Calculated properties

CoBa3O4 [C2/c] by r²SCAN+U => density ρ 5.96 g/cm^3
CsLa2Ti2NbO10 [P4/mmm] by PBE => volume per atom 15.2 Å³/atom
rock salt BiLa by r²SCAN+rVV10 => magnetic moment per atom 0.00 μB/atom
rock salt AgCl by HSE06 => calculated bandgap energy 2.41 eV; vs experiment: band gap 3.25 eV (rock salt, indirect)
CuZn2AlTe4 [I-4] by HSE06 => calculated direct band gap 2.04 eV
Mg2NbN3 [Cmcm] by r2SCAN => density ρ 4.15 g/cm^3, formation energy ΔEcp relative to the most competing phases 16 meV/atom, E_coh 5.26 eV per atom
LiMnZnSb2 [I212121] by r2SCAN => volume per atom 24.1 Å³/atom
MnEuCl4 [Cmcm] by PBE => maximum magnetic moment on an individual atom 6.78 μB, spontaneous magnetization 0.12 T, energy change from FM to the most stable non-FM ordering -26 meV per magnetic atom
MgBr2O6 [P-3] by r2SCAN => E_f -0.50 eV per atom
NaNb3Se6 [P-62m] by r²SCAN+rVV10 => volume per atom 25.5 Å³/atom
PtSmP [P-6m2] by r2SCAN => E_f -1.52 eV per atom
CsCoO2 [P21] by r²SCAN+U => volume per atom 18.1 Å³/atom